Within PET-OMat-S (machine-learned potential), Ta3Co7NiAl (P3m1) is found to have a bulk modulus B0 of 209 GPa.